Computed values

Formula  Space group  Case  measured  Theory  Remark  Result
Zr8Au  I4/mmm  (001) surface, 4.2 Å film  -  HSE06  doubtful  density of states within about 0.2 eV of the Fermi level 0.556 states/eV per atom
Ni2ZnPb4  C2/m  -  -  HISS  -  volume 22 Å³ per atom
Ga2Al2NP3  P3m1  neutral P-on-Ga antisite (next to 1 N), 32-atom cell, from the pure elements  -  r2SCAN  doubtful  formation energy 2.4 eV
SrSn2Te3  P-3m1  (11-20) surface, 11.3 Å film  -  PBEsol  -  ionization energy 4.0 eV
Rb2TeBr4I2  I4/m  neutral Te vacancy, 36-atom cell, from the pure elements  -  GAM  doubtful: it includes the strain energy of another functional's geometry  formation energy 2.2 eV
Nb2Mo3S7Se3  Cm, #8  isolated sheet, 1 layer  -  optB88-vdW  -  theoretical band gap 0.2 eV
Bi2Ge2O7  C2/m, #12  (110) facet, 17.0 Å film  -  EV93  -  ionization energy 5.7 eV
BeHg3S4  P-43m, #215  -  -  SCAN  -  volume 22 Å³ per atom
Na2AgCl3  I4/mmm  (001) surface, 8.3 Å film  -  N12-SX  -  theoretical band gap 3.5 eV
YBiSe  P4/nmm, #129  -  -  HSE06  doubtful: the k-mesh, or the interpolation on it, may be too coarse  density of states within about 0.4 eV of the Fermi level 0.066 states/eV per atom
Se (selenium)  Cmcm, #63  (010) facet, 7.8 Å film  bulk Se (trigonal): band gap 1.8 eV (300 K, direct)  HSE06  -  theoretical band gap 0.0 eV
Ge3C  R-3m, #166  (11-20) facet, 5.4 Å film  -  LDA  -  density of states within about 0.2 eV of the Fermi level 0.129 states/eV per atom